When cleavage fracture on a (0001) plane decorated with Zn_Ru substitutional defects in elemental ruthenium (Ru) (space group P6₃/mmc, No. 194) (Γ_Zn = 3.95 nm⁻² (1 per 4 primitive 2D cells), cell charge q = 0, cleaved between atomic planes spaced by 2.13 Å) is calculated with r2SCAN+rVV10 on r2SCAN geometries (remark: not checked against measurements; r2SCAN probably overstates the clean faces' magnetism), the relaxed work of separation (both faces together) is 5.69 J/m².